When PbTi2SnO6 (space group P4/mmm) is calculated with GGA-PBEsol, the theoretical band gap is 1.18 eV. When PdPtNi2Si4 (space group Pm) (+4.5% uniaxial strain along [010], other dimensions held) is calculated with r²SCAN, the theoretical band gap is 0.00 eV. We ran LDA on TaVS5 (space group Pm) (at 0.5 GPa) and found that its density of states within about 0.2 eV of the Fermi level is 0.650 states/eV per atom. We ran r²SCAN on ThSbTe (space group P4/nmm) (biaxially strained by -2% in the (100) plane) and found that its energy relative to the unstrained cell is 8.732 meV/atom and its mean in-plane stress, positive in tension is -2.305 GPa. When SiGe (space group Pmma) is calculated with GGA-PBEsol, the lattice constant a is 3.921 Å, the lattice constant b is 3.919 Å, the lattice constant c is 11.09 Å, the density is 3.926 g/cm³ and the mean distance to the nearest neighbour is 2.392 Å. When BaSrPCl (space group P4/mmm) is calculated with r²SCAN, the volume is 31.7 Å³ per atom. We ran LDA on TaOS (space group Cmmm) and found that its density of states within about 0.2 eV of the Fermi level is 0.524 states/eV per atom. We ran LDA on TiIr2PtSi4 (space group Pm) and found that its theoretical band gap is 0.00 eV. When CoNiCuAl₃ (space group Amm2) is calculated with r²SCAN, the longest distance from Ni to its first shell of neighbours is 2.504 Å. We ran GGA-PBEsol on Ti5Ge3 (space group P63/mcm) (-2% biaxial strain in the (11-20) plane) and found that its theoretical band gap is 0.00 eV. In the lab, unstrained Ti5Ge3 (P63/mcm) shows a band gap of 0 eV (metallic, no gap). When Sn3Ge3Si6N16 (space group P1) (-1.5% biaxial strain in the (010) plane) is calculated with revTPSS, the theoretical band gap is 2.79 eV. We ran GGA-PBE on MnRh (space group Pm3̄m) (biaxially strained by +2% in the (001) plane) and found that its density of states within about 0.2 eV of the Fermi level is 0.795 states/eV per atom, its spin polarisation near the Fermi level is 78.32 %, its largest spin moment on one atom is 3.431 μB, its energy relative to the unstrained cell is 9.247 meV/atom and its mean in-plane stress, positive in tension is 4.790 GPa. Experiment gives unstrained MnRh (tetragonal CuAu (L1_0) type, P4/mmm) an ordered moment of 2.3 μB (for Mn, 77 K, neutron diffraction). When CoAgAl2 (space group P4/mmm) (-3% biaxial strain in the (001) plane) is calculated with GGA-PBE, the magnetic moment is 0.09 μB per atom. We ran rev-vdW-DF2 on SnWSe₄ (space group P6̄m2) and found that its theoretical band gap is 0.00 eV. When BAlN₂ (space group Pmn2₁) is calculated with PBE0@PBE, the theoretical smallest direct gap is 6.693 eV. We ran GGA-PBE on Al₅P₄As (space group Imm2) and found that its formation energy is -0.60 eV per atom. We ran LDA on SnSi₃C₄ (space group P4̄3m) (+1% axial strain in the [111] direction) and found that its volume is 11.3 Å³ per atom. We ran PBE+D3(BJ) on In₃La (space group Pm3̄m) (remark: doubtful) and found that its mean Fermi velocity is 5.605 10⁵ m/s. When Cs₂Au₂Br₃Cl₃ (space group Fmm2) is calculated with PBE+D3(BJ), the formation energy is -1.12 eV per atom. When MgCdSe₂ (space group P3m1) is calculated with GGA-PBE, the volume is 28.4 Å³ per atom. We ran PET-OMAD-S (machine-learned potential) on Li2NbBiO6 (space group R-3) (-1.5% uniaxial strain along [0001]) and found that its volume is 11.2 Å³ per atom. When tetradymite-type Sb2SeTe2 (space group R-3m) (+1.5% biaxial strain in the (0001) plane) is calculated with PBE+D3(BJ), the strain normal to the (0001) plane is -1.653 %. We ran PET-OMat-S (machine-learned potential) on Al₅As₂Sb₃ (space group R3m) and found that its shear modulus (Hill average) is 31.14 GPa, its Young's modulus (Hill average) is 78.55 GPa, its elastic constant C11 is 99.98 GPa, its elastic constant C12 is 33.62 GPa, its elastic constant C13 is 28.74 GPa and its elastic constant C33 is 111.6 GPa. When CdZnSn2Sb4 (space group Ama2) is calculated with MACE-MPA-0 (machine-learned potential), the bulk modulus is 39 GPa.